{"compound": "cobalt tantalum niobium oxide (CoTaNbO6)", "space_group": "Cm", "method": "GGA-PBEsol", "remark": "doubtful: the cell and its end members may not have kept one structure", "ΔE_mix vs. C2/m CoTa2O6 and C2/m CoNb2O6 [meV per atom]": -0.773}